Computed values

At the r2SCAN meta-GGA level, Pt2ZrIn (space group Fm-3m, No. 225) shows a density of 13.69 g/cm³, a formation energy with respect to competing phases of 58 meV/atom, a crystal binding energy relative to isolated atoms of 5.77 eV per atom and a DOS at the Fermi level of 0.52 per eV per atom. Measurements on HfN (Fm-3m) find a density of 13.94 g/cm³ (fcc). At the r2SCAN meta-GGA level, rock-salt HfN (space group Fm-3m) shows a density of 13.86 g/cm³, a formation energy with respect to competing phases of 37 meV/atom and a DOS at the Fermi level of 0.30 per eV per atom. According to r2SCAN meta-GGA, LaAuO (space group P4/nmm, No. 129) has a density of 9.42 g/cm³, a formation energy with respect to competing phases of -14 meV/atom and a crystal binding energy relative to isolated atoms of 5.80 eV per atom. At the r2SCAN meta-GGA level, Y4NiS3 (space group R-3m) shows a density of 4.93 g/cm³, a formation energy with respect to competing phases of 58 meV/atom, a crystal binding energy relative to isolated atoms of 5.51 eV per atom and a DOS at the Fermi level of 0.51 per eV per atom. According to r2SCAN+rVV10, Cd4Te3S (space group Pmn21) has a density of 5.61 g/cm³, a formation energy with respect to competing phases of 14 meV/atom and a crystal binding energy relative to isolated atoms of 2.56 eV per atom. At the r2SCAN meta-GGA level, Ba3HfTa4O15 (space group Pc, No. 7) shows a density of 7.98 g/cm³, a formation energy with respect to competing phases of 5 meV/atom and a crystal binding energy relative to isolated atoms of 7.14 eV per atom. Experiment gives Mg3Bi2 (P-3m1) a density of 5.94 g/cm³ (hexagonal). According to r2SCAN+rVV10, alpha-Mg3Bi2 (space group P-3m1) has a density of 5.93 g/cm³, a formation energy with respect to competing phases of -76 meV/atom and a crystal binding energy relative to isolated atoms of 2.41 eV per atom. At the r2SCAN+rVV10 level, CuZnGaTe3 (space group Cm, No. 8) shows a density of 5.89 g/cm³, a formation energy with respect to competing phases of 14 meV/atom and a crystal binding energy relative to isolated atoms of 3.10 eV per atom. At the r2SCAN meta-GGA level, Li2Ca2Si5O13 (space group P-1, No. 2) shows a density of 2.74 g/cm³, a formation energy with respect to competing phases of 5 meV/atom and a crystal binding energy relative to isolated atoms of 6.13 eV per atom. At the r2SCAN+U level, KBaCoF6 (space group F-43m, No. 216) shows a density of 4.50 g/cm³ and a formation energy with respect to competing phases of -10 meV/atom. According to r2SCAN+rVV10, SrHg2Sn2 (space group C2/m, No. 12) has a density of 8.72 g/cm³, a formation energy with respect to competing phases of -17 meV/atom, a crystal binding energy relative to isolated atoms of 2.50 eV per atom and a DOS at the Fermi level of 0.20 per eV per atom. Measurements on AgGaTe2 (I-42d) find a density of 6.05 g/cm³ (chalcopyrite, X-ray) and a cohesive energy of 2.81 eV per atom (mass spectrometry). At the r2SCAN meta-GGA level, chalcopyrite AgGaTe2 shows a density of 5.85 g/cm³, a formation energy with respect to competing phases of -42 meV/atom and a crystal binding energy relative to isolated atoms of 2.90 eV per atom. At the r2SCAN meta-GGA level, MgCdZn2S4 (space group I-42m, No. 121) shows a density of 3.80 g/cm³, a formation energy with respect to competing phases of 23 meV/atom and a crystal binding energy relative to isolated atoms of 3.27 eV per atom. According to r2SCAN meta-GGA, PtGaGe (space group Pnma, No. 62) has a density of 11.22 g/cm³, a formation energy with respect to competing phases of 201 meV/atom, a crystal binding energy relative to isolated atoms of 4.42 eV per atom and a DOS at the Fermi level of 0.40 per eV per atom. According to r2SCAN meta-GGA, TmPd2Si (space group Pnma, No. 62) has a density of 9.99 g/cm³, a formation energy with respect to competing phases of -8 meV/atom and a DOS at the Fermi level of 0.31 per eV per atom. According to r2SCAN meta-GGA, orthorhombic TbMnO3 has a density of 7.67 g/cm³ and a formation energy with respect to competing phases of -39 meV/atom. According to rev-vdW-DF2, (NO2)SbF6 (space group Cmmm, No. 65) has a density of 3.33 g/cm³ and a formation energy with respect to competing phases of -80 meV/atom. At the r2SCAN+U level, GdMn3V4O12 (space group Im-3, No. 204) shows a density of 5.78 g/cm³ and a formation energy with respect to competing phases of 40 meV/atom. At the r2SCAN+rVV10 level, KInTe2 (space group I4/mcm, No. 140) shows a density of 5.01 g/cm³, a formation energy with respect to competing phases of -93 meV/atom and a crystal binding energy relative to isolated atoms of 3.03 eV per atom. At the r2SCAN meta-GGA level, Ba4Nb2O9 (space group P63/m) shows a density of 5.49 g/cm³ and a crystal binding energy relative to isolated atoms of 6.25 eV per atom. According to r2SCAN meta-GGA, Ti3Sn7O20 (space group Cmmm, No. 65) has a density of 6.18 g/cm³, a formation energy with respect to competing phases of 30 meV/atom and a crystal binding energy relative to isolated atoms of 5.37 eV per atom. According to r2SCAN meta-GGA, CaAuGa (space group Pnma, No. 62) has a density of 8.02 g/cm³, a formation energy with respect to competing phases of 8 meV/atom, a crystal binding energy relative to isolated atoms of 3.54 eV per atom and a DOS at the Fermi level of 0.40 per eV per atom. At the r2SCAN+U level, YMoO3 (space group Pnma, No. 62) shows a density of 6.25 g/cm³ and a formation energy with respect to competing phases of -22 meV/atom. At the r2SCAN meta-GGA level, SrB2S4 (space group P2_1/c, No. 14) shows a density of 2.97 g/cm³, a formation energy with respect to competing phases of -18 meV/atom and a crystal binding energy relative to isolated atoms of 4.81 eV per atom. According to r2SCAN+rVV10, InGa7Bi8 (space group F-43m, No. 216) has a density of 7.30 g/cm³, a formation energy with respect to competing phases of 12 meV/atom, a crystal binding energy relative to isolated atoms of 2.76 eV per atom and a DOS at the Fermi level of 0.06 per eV per atom. At the r2SCAN+rVV10 level, MgRh2 (space group P6_3/mmc, No. 194) shows a density of 8.19 g/cm³, a formation energy with respect to competing phases of 35 meV/atom, a crystal binding energy relative to isolated atoms of 4.76 eV per atom and a DOS at the Fermi level of 0.64 per eV per atom. At the r2SCAN meta-GGA level, MoGeAs (space group C2/m, No. 12) shows a density of 7.98 g/cm³, a formation energy with respect to competing phases of 34 meV/atom, a crystal binding energy relative to isolated atoms of 4.31 eV per atom and a DOS at the Fermi level of 0.25 per eV per atom. At the r2SCAN+U level, Li2CaUF8 (space group I-4, No. 82) shows a density of 4.93 g/cm³ and a formation energy with respect to competing phases of 4 meV/atom. At the vdW-DF-cx level, Li3ZnF6 (space group R3, No. 146) shows a density of 3.30 g/cm³, a formation energy with respect to competing phases of 21 meV/atom and a DOS at the Fermi level of 0.78 per eV per atom. According to r2SCAN+rVV10, CsLiZnO2 (space group I-4m2) has a density of 5.27 g/cm³, a formation energy with respect to competing phases of -31 meV/atom and a crystal binding energy relative to isolated atoms of 3.67 eV per atom. According to r2SCAN meta-GGA, Li3Cu2Al4 (space group P-3m1, No. 164) has a density of 3.51 g/cm³, a formation energy with respect to competing phases of 8 meV/atom, a crystal binding energy relative to isolated atoms of 3.23 eV per atom and a DOS at the Fermi level of 0.13 per eV per atom. At the r2SCAN meta-GGA level, PrPd4Ag (space group P4/mmm, No. 123) shows a density of 10.57 g/cm³, a formation energy with respect to competing phases of 28 meV/atom and a DOS at the Fermi level of 0.40 per eV per atom.